First-principles data

When the ScTiRh₂(331) surface (space group Fm3̄m) is calculated with r2SCAN meta-GGA, the surface energy is 1.76 J/m^2.

We ran r2SCAN meta-GGA on NaTlPdF₆ (space group P3̄1c) and found that its calculated minimum direct energy gap is 1.69 eV.

When Ni₅O₄(AsO₄)₂ (space group C2/m) is calculated with r2SCAN meta-GGA, the highest magnetic moment on any atom is 1.37 μ_B, the saturation magnetization is 0.00 T, the magnitude of the spin polarisation of the Fermi-level density of states is 95 % and the energy gain of the FM state over the most stable alternative spin configuration is -17 meV per magnetic atom.

We ran HSE06 hybrid DFT on BiGaO₃ (space group Cm) and found that its calculated band gap Eg is 3.25 eV.